Simulation summary

r2SCAN gives the (310) surface of Zr8O3N2 in C2/m a surface energy γ of 1.92 J m-2.